Within GGA-PBEsol, the band of the C-C stretch of CH3 bonded to C (mixed with the N-C stretch of CH2 bonded to C and N; the lower in wavenumber of 2 such; 3 modes per cell) at the reacting site after the step Si-H* + Hf(NEtMe)4 → Si-Hf(NEtMe)3* + HNEtMe on hydrogen-terminated silicon (111) with one hydrogen atom on every surface atom (in-plane cell area of 1.2 nm²) (remark: the product may have lower forms) is found to have an intensity-weighted centroid of the harmonic frequencies of 879 cm⁻¹. Within r²SCAN+rVV10, a loss peak (mostly the O-H stretch of hydrogen-bonded OH bonded to Ga and In) in the infrared difference spectrum (after less before, reacting groups only, field normal to the surface, 20 cm-1 line width) of the step O-GaMe2* + H2O → O-GaMe(OH)* + CH4 (earlier: GaMe3 binds at O-H and loses Me as CH4) on amorphous InGaZnO4 with 6.9 OH per nm² (1.2 nm² cell) (remark: such values missed their lab check in r2SCAN+rVV10; one small patch, and a learned potential made the glass; the product may have lower forms) is found to have a harmonic vibrational wavenumber ν̃ of 3386 cm⁻¹. The band of the antisymmetric Hf-Cl stretch of Cl bonded to Hf (one mode per cell) at the reacting site before the step O-HfCl3* + H2Se → O-HfCl2(SeH)* + HCl (earlier: HfCl4 binds at O-H and loses Cl as HCl) on hydroxylated α-cristobalite SiO2(101) (single silanols, 4.9 OH/nm²) (in-plane cell area of 1.6 nm²) was studied in rev-vdW-DF2 (remark: such values missed their lab check in r2SCAN+rVV10; less sure, as it couples to atoms that were held), where its harmonic vibrational wavenumber ν̃ equals 347 cm⁻¹. The band of the skeletal bend at CH bonded to two C and Pt (mixed with the skeletal bend at Pt bonded to eight C; bend of CH bonded to two C and Pt; one mode per cell) at the reacting site after the step Pt(MeCp)Me3 → C9H15Pt* + H* (Pt(MeCp)Me3 dissociates at a C-H bond of the ring's methyl) on bare (111)-oriented Ir (in-plane cell area of 1.0 nm²) was studied in GGA-PBEsol (remark: such values missed their lab check in r2SCAN+rVV10; the product may have lower forms), where its harmonic vibrational wavenumber ν̃ equals 786 cm⁻¹.